HSE06 on r2SCAN geometries run on InAs:Zn (F-43m, [Zn] = 1.1×10²¹ cm⁻³, 6.25% of the In sublattice), periodic array of neutral dopants, at the undoped r2SCAN+rVV10 lattice, no spin-orbit coupling (remark: not checked against measurements) finished: valence band maximum relative to the Fermi level = 0.291 eV, depth of the Fermi level below the CBM = 0.659 eV
DFT-r2SCAN run on Ga-substituted 3C-SiC (F-43m) at a doping level of 1.5×10²¹ atoms/cm³ (3.12% of Si lattice positions), periodic array of neutral dopants, at the undoped r2SCAN lattice, no spin-orbit coupling (remark: not checked against measurements) finished: valence band maximum relative to the Fermi level = 0.136 eV, depth of the Fermi level below the CBM = 1.831 eV
HSE06 on r2SCAN geometries run on Cd-doped InP (F-43m, 6.1×10²⁰ cm⁻³, 3.12% of In sites substituted), periodic array of neutral dopants, at the undoped r2SCAN+rVV10 lattice, no spin-orbit coupling (remark: not checked against measurements) finished: Fermi level position below the valence band maximum of the undoped host at the same hole concentration with a jellium background = 0.185 eV
HSE06 on r2SCAN geometries run on B-doped SiGe (F-43m, 8.7×10²⁰ cm⁻³, 3.7% of Ge sites substituted), ordered alloy, periodic array of neutral dopants, at the undoped r2SCAN lattice, no spin-orbit coupling (remark: not checked against measurements) finished: valence band maximum relative to the Fermi level = 0.328 eV, depth of the Fermi level below the CBM = 1.370 eV
TASK on r2SCAN geometries run on Si (Fd-3m) with In on 3.12% of the Si sites (1.5×10²¹ cm⁻³), periodic array of neutral dopants, at the undoped r2SCAN lattice, no spin-orbit coupling (remark: not checked against measurements) finished: valence band maximum relative to the Fermi level = 0.384 eV, depth of the Fermi level below the CBM = 1.193 eV
TASK on r2SCAN geometries run on hexagonal SiC (4H, P6₃mc) with 1.0×10²¹ Al atoms/cm³ occupying 2.08% of the Si positions, periodic array of neutral dopants, site beside 4 C (hexagonal), at the undoped r2SCAN lattice, site symmetry 3m, no spin-orbit coupling (remark: not checked against measurements; another form is close in energy, and other methods may prefer it) finished: Fermi level position below the valence band maximum of the undoped host at the same hole concentration with a jellium background = 0.167 eV
DFT-r2SCAN run on InP:Si (F-43m, [Si] = 1.2×10²¹ cm⁻³, 6.25% of the P sublattice), periodic array of neutral dopants, at the undoped r2SCAN+rVV10 lattice, no spin-orbit coupling (remark: not checked against measurements) finished: Fermi level penetration into the valence band (rigid bands of the pure host, same hole density) = 0.273 eV, g(EF) of the undoped host in the rigid-band model at equal hole concentration = 7.1e+21 per eV per cm³
LAK on r2SCAN geometries run on Ga-substituted Si3Ge (P-4m2, 6.25% of Ge atoms replaced, dopant density 7.5×10²⁰ cm⁻³), ordered alloy, periodic array of neutral dopants, at the undoped r2SCAN lattice, no spin-orbit coupling (remark: not checked against measurements) finished: Fermi level position below the valence band maximum of the undoped host at the same hole concentration with a jellium background = 0.278 eV
LAK on r2SCAN geometries run on InAs:Mg (F-43m, [Mg] = 1.1×10²¹ cm⁻³, 6.25% of the In sublattice), periodic array of neutral dopants, at the undoped r2SCAN+rVV10 lattice, no spin-orbit coupling (remark: not checked against measurements) finished: Fermi level position below the valence band maximum of the undoped host at the same hole concentration with a jellium background = 0.271 eV
DFT-r2SCAN run on Ga-doped SiGe (F-43m, 8.7×10²⁰ cm⁻³, 3.7% of Ge sites substituted), ordered alloy, periodic array of neutral dopants, at the undoped r2SCAN lattice, no spin-orbit coupling (remark: not checked against measurements) finished: Fermi level position below the valence band maximum of the undoped host at the same hole concentration with a jellium background = 0.328 eV
TASK on r2SCAN geometries run on Ga-doped SiGe (F-43m, 2.2×10²⁰ cm⁻³, 0.926% of Si sites substituted), ordered alloy, periodic array of neutral dopants, at the undoped r2SCAN lattice, no spin-orbit coupling (remark: not checked against measurements) finished: valence band maximum relative to the Fermi level = 0.148 eV, depth of the Fermi level below the CBM = 1.226 eV
LAK on r2SCAN geometries run on Al-doped SiGe (F-43m, 8.7×10²⁰ cm⁻³, 3.7% of Si sites substituted), ordered alloy, periodic array of neutral dopants, at the undoped r2SCAN lattice, no spin-orbit coupling (remark: not checked against measurements) finished: valence band maximum relative to the Fermi level = 0.309 eV, depth of the Fermi level below the CBM = 1.343 eV